First-principles data

compound  symmetry  system  method  remark  result
tetragonal Zr2Sn(100) slab  P4/nmm  8.1 Å slab  r²SCAN  -  density of states within about 0.2 eV of the Fermi energy 1.216 states/eV per atom
monoclinic Tl2Se3(010) slab  C2/c  9.4 Å slab  r²SCAN  -  ionization potential (IP) 4.71 eV
monoclinic LuGaC  P2_1/m  -  r²SCAN  -  density of states within about 0.4 eV of the Fermi energy 0.114 states/eV per atom; VRH shear modulus G 86.39 GPa; Young's modulus E in the Hill approximation 207.5 GPa; Voigt-Reuss-Hill Poisson ratio ν_VRH 0.201; longitudinal acoustic velocity (polycrystalline average) 4.938 km s⁻¹; vt (polycrystal) 3.021 km s⁻¹
Pd9AgSn2  P4/mmm  Cu substituting for Pd (site 2 of 4), 1 in 18  r²SCAN  -  substitution energy E_sub 0.21 eV
orthorhombic RuIrO4  Cmmm  -  N12  -  density of states within about 0.4 eV of the Fermi energy 0.523 states/eV per atom
Fe3Sn  -  (10-10) film, about 9 Å thick, with Ge for the outermost Sn  GGA-PBEsol  -  mean nearest-neighbour (NN) spacing 2.410 Å; vertical height h between the lowest and highest atoms 7.344 Å; distance from a substituent to the closest unsubstituted atom of the slab 2.501 Å
rhombohedral Ag2ZrCl6(0001) slab  R-3  11.7 Å slab  TASK  -  ionization potential (IP) 7.26 eV
cubic CuBC4N4  P-43m  -  HSE  -  average volume per atom 16.1 Å³/atom
triclinic LaY2Sc3O9  P1  Hf-on-Y substitution (Hf_Y) (site 1 of 2), on 1 of 4 sublattice sites  r²SCAN  doubtful: the result may have an error that comes from the set-up or the analysis  average nearest-neighbor distance at the 7-coordinate dopant site 2.262 Å
CaMnF6  C2/m  (100) surface, 11.7 Å film  optPBE-vdW  -  total magnetic moment per atom 0.38 μ_B/atom
trigonal Na3MoCl6  P-31c  neutral missing Na atom (v_Na) (site 2 of 2), 40-site supercell  r²SCAN  -  M_tot per cell 11 Bohr magnetons; maximum site-projected spin moment 2.286 Bohr magnetons
monoclinic CoPdAu2Sn4(010) slab  C2/m  4.1 Å slab  WC  -  workfunction 4.36 eV